Computed values

alpha-quartz SiO2, interstitial Ag (Ag_i), charge +1, atom: Ag with 6 O at 2.23 to 2.61 Å, part of the defect / PBEsol ΔSCF on r2SCAN geometries (remark: such values missed their lab check, which had only other elements; less sure, as charge may have moved towards the hole) / Ag 3d BE shift referenced to the silver-on-silicon defect with charge -1: 0.53 eV
perovskite cell of 8 SrTiO3 units with 5 of its titanium atoms replaced by tin, one quasi-random cell, stress-free, space group P1, pseudocubic axes a ≤ b ≤ c / PBEsol (remark: the same calculation in r2SCAN+rVV10 missed its lab check; the cell is polar, so this may be a frozen ferroelectric's response; omits the quantum motion that keeps real SrTiO3 non-polar) / soft-mode frequency along the a axis: 125 1/cm / soft-mode frequency along the b axis: 226 1/cm / c-axis soft-mode frequency: 225 1/cm / Δε_soft/ε_ion along a: 0.11 / soft-mode fraction of the ionic dielectric constant along b: 0.08 / soft-mode fraction of the ionic dielectric tensor component ε_ion,cc: 0.12